With HSE06 defect energies in mass action, we obtain for 10^17 cm⁻³ Al-doped 4H-SiC from growth at 1400 °C and anion share 0.7 a log₁₀ of the free-hole density nh in cm⁻³ of 16.39 and a supersaturation expressed as a chemical potential difference of -1.26 eV. With r2SCAN, we obtain for WS2 with Nb impurities at 10^17 cm⁻³, grown at 900 °C under conditions corresponding to 0 on a scale from anion-poor (0) to anion-rich (1) a log₁₀ of the free-hole density nh in cm⁻³ of 16.80, an acceptor level measured from the valence-band edge of 0.110 eV and a supersaturation expressed as a chemical potential difference of -1.17 eV.